DFT results

[PBEsol] Cl diffusion along the coincidence interface of Mo(110) with Ti(0001), 15:14 surface cells in registry, relative rotation 0.4°, titanium strained by 1.4% and -0.6% (remark: the same calculation in r2SCAN missed its lab check; an idealized interface; metastable, as the host can rebuild around the defect; the defect probably lies lower away from the interface; not relaxed in its magnetic state; the interface's composition is only metastable; a lower structure of the clean boundary exists): diffusion barrier of the Cl interstitial or interstitialcy along [1-12] = 1.70 eV
[PBEsol] Cl diffusion along the coincidence interface of Cu(111) with β-Si3N4(0001), lattices matched 9:1 by surface cells, in-plane rotation 0°, Si3N4 lattice strained to fit by -0.3% and -0.3% (remark: the same calculation in r2SCAN missed its lab check; an idealized interface; may depend on the cell's width): diffusion barrier of the Cl interstitial or interstitialcy along [-101] = 1.40 eV, diffusion barrier of the Cl interstitial or interstitialcy along [1-21] = 1.40 eV